Simulation summary

3-atom bismuth nucleus on the clean RuO2(110) surface, lowest form found, unreacted with the surface; r2SCAN+rVV10 (remark: this method missed its lab check; the slab's magnetism may be an artefact); binding energy per atom against isolated adatoms (positive if bound): 0.41 eV; energy to detach one atom as an isolated adatom: 0.34 eV; binding energy per atom against free atoms (positive if bound): 2.87 eV
5-atom niobium nucleus on the clean ZrN(100) surface, lowest form found, unreacted with the surface; GGA-PBEsol (remark: the same calculation in r2SCAN+rVV10 missed its lab check); binding energy per atom against isolated adatoms (positive if bound): 1.66 eV; energy to detach one atom as an isolated adatom: 1.29 eV; energy per atom relative to the bulk metal: 1.48 eV; energy to split into adsorbed clusters of 3 and 2 atoms: 2.32 eV
Au3/H-Si(111), with one H on every top Si atom, lowest form found, including any reaction with the surface; rev-vdW-DF2 (remark: the same calculation in r2SCAN+rVV10 missed its lab check; it reacts with the surface, and a lower structure may well be missing); binding energy per atom against isolated adatoms (positive if bound): 0.95 eV
Re6/Pt(111), lowest form found, unreacted with the surface; GGA-PBEsol (remark: the same calculation in r2SCAN+rVV10 missed its lab check); binding energy per atom against isolated adatoms (positive if bound): 1.43 eV; energy to detach one atom as an isolated adatom: 1.75 eV; energy per atom relative to the bulk metal: 1.57 eV; binding energy per atom against free atoms (positive if bound): 7.22 eV; energy to split into adsorbed clusters of 4 and 2 atoms: 2.54 eV; energy to split into adsorbed clusters of 3 and 3 atoms: 2.63 eV
supported 2-atom Sb cluster on hydroxylated m-HfO2(-111) bearing 2.3 terminal and 2.3 bridging OH groups per square nanometre, lowest form found, unreacted with the surface; GGA-PBEsol (remark: the same calculation in r2SCAN+rVV10 missed its lab check); binding energy per atom against isolated adatoms (positive if bound): 1.26 eV; energy to detach one atom as an isolated adatom: 2.51 eV; binding energy per atom against free atoms (positive if bound): 2.16 eV
4-atom magnesium nucleus on the clean GaN(10-10) surface, lowest form found, unreacted with the surface; rev-vdW-DF2 (remark: the same calculation in r2SCAN+rVV10 missed its lab check; the intact adatom is only metastable); binding energy per atom against isolated adatoms (positive if bound): -0.02 eV
supported 3-atom Cu cluster on adsorbate-free C54-TiSi2(001), lowest form found, including any reaction with the surface; RPBE (remark: the same calculation in r2SCAN+rVV10 missed its lab check; may include a change of the surface itself; it reacts with the surface, and a lower structure may well be missing; the thin slab distorts; the surface is metastable, as it has a lower form); binding energy per atom against isolated adatoms (positive if bound): -0.13 eV; energy per atom relative to the bulk metal: -0.36 eV; binding energy per atom against free atoms (positive if bound): 3.39 eV
4-atom tin nucleus on the clean TiC(100) surface, lowest form found, unreacted with the surface; RPBE (remark: the same calculation in r2SCAN+rVV10 missed its lab check); binding energy per atom against isolated adatoms (positive if bound): 0.89 eV; energy to detach one atom as an isolated adatom: 1.25 eV; binding energy per atom against free atoms (positive if bound): 3.04 eV; energy to split into adsorbed clusters of 2 and 2 atoms: 1.18 eV
Ru_2/(2×1)-O/Mo(110) (θ_O = 0.5 ML, O at 3-fold hollow sites), lowest form found, including any reaction with the surface; RPBE (remark: the same calculation in r2SCAN+rVV10 missed its lab check; may include a change of the surface itself; it reacts with the surface, and a lower structure may well be missing); binding energy per atom against isolated adatoms (positive if bound): 0.05 eV
5-atom Zn cluster on TiN(111) capped by 1 ML O occupying the N sites of the following layer, lowest form found, unreacted with the surface; r2SCAN+rVV10 (remark: this method missed its lab check; a larger cell may hold a lower, longer shape; an idealized termination); binding energy per atom against isolated adatoms (positive if bound): 0.80 eV; energy to detach one atom as an isolated adatom: 0.66 eV; energy per atom relative to the bulk metal: 0.73 eV; binding energy per atom against free atoms (positive if bound): 0.96 eV; energy to split into adsorbed clusters of 3 and 2 atoms: 0.48 eV
Zn cluster (n = 6) deposited on α-cristobalite SiO2(101) with 4.9 Q³ (single) silanols per nm², lowest form found, unreacted with the surface; GGA-PBEsol (remark: the same calculation in r2SCAN+rVV10 missed its lab check); binding energy per atom against isolated adatoms (positive if bound): 0.37 eV; energy per atom relative to the bulk metal: 1.15 eV; binding energy per atom against free atoms (positive if bound): 0.43 eV; energy to split into adsorbed clusters of 4 and 2 atoms: 0.48 eV; energy to split into adsorbed clusters of 3 and 3 atoms: 1.08 eV
a 3-atom Sb cluster on bare MgO(100), lowest form found, unreacted with the surface; r2SCAN+rVV10 (remark: this method missed its lab check; the flat form isn't level); binding energy per atom against isolated adatoms (positive if bound): 1.46 eV; energy to detach one atom as an isolated adatom: 2.18 eV; binding energy per atom against free atoms (positive if bound): 2.14 eV
5-atom palladium nucleus on the clean RuAl(110) surface, lowest form found, unreacted with the surface; r2SCAN+rVV10 (remark: this method missed its lab check; the program warned about an electronic state; the slab's magnetism may be an artefact); binding energy per atom against isolated adatoms (positive if bound): 0.16 eV; energy to detach one atom as an isolated adatom: 0.41 eV; binding energy per atom against free atoms (positive if bound): 4.46 eV; energy to split into adsorbed clusters of 3 and 2 atoms: 0.46 eV
Sn_2/1T-HfS2 (monolayer), lowest form found, unreacted with the surface; rev-vdW-DF2 (remark: the same calculation in r2SCAN+rVV10 missed its lab check); binding energy per atom against isolated adatoms (positive if bound): -0.09 eV; energy to detach one atom as an isolated adatom: -0.18 eV
4-atom zinc nucleus on the clean InP(110) surface, lowest form found, unreacted with the surface; HSE06+D3(BJ)//r2SCAN+rVV10 (remark: the same calculation in r2SCAN+rVV10 missed its lab check; the intact adatom is only metastable; the flat form isn't level); binding energy per atom against isolated adatoms (positive if bound): -0.03 eV
Bi_6/(2×1)-O/W(110) (θ_O = 0.5 ML, O at 3-fold hollow sites), lowest form found, unreacted with the surface; GGA-PBEsol (remark: the same calculation in r2SCAN+rVV10 missed its lab check; the flat form isn't level); binding energy per atom against isolated adatoms (positive if bound): -0.18 eV; energy to detach one atom as an isolated adatom: 0.06 eV; binding energy per atom against free atoms (positive if bound): 3.17 eV; energy to split into adsorbed clusters of 3 and 3 atoms: -0.91 eV